Compound	Symmetry	Case	Method	Result
MoSTe	P-3m1, trigonal	2D sheet, 3 layers	PBE+D3(BJ)	mean nearest-neighbour distance 2.515 angstrom; z<sub>max</sub> − z<sub>min</sub> of the atomic positions 16.34 angstrom; mean spacing of neighbouring layers 6.477 angstrom
(100) Hf<sub>2</sub>Pd surface	I4/mmm, tetragonal	4.9 Å film	PBEsol	mean nearest-neighbour distance 2.794 angstrom; separation of the film's two opposite outermost atomic planes 3.268 angstrom; minimum nearest-neighbour distance 2.753 angstrom
Au2SO4	Fddd	sheet, 2 layers	r2SCAN+D3(BJ)	mean nearest-neighbour distance 1.648 angstrom; z<sub>max</sub> − z<sub>min</sub> of the atomic positions 5.811 angstrom; mean spacing of neighbouring layers 4.026 angstrom
(110) BrIKRb surface	P4/mmm, tetragonal	7.1 Å film	PBE	mean nearest-neighbour distance 3.482 angstrom; separation of the film's two opposite outermost atomic planes 3.791 angstrom; minimum nearest-neighbour distance 3.418 angstrom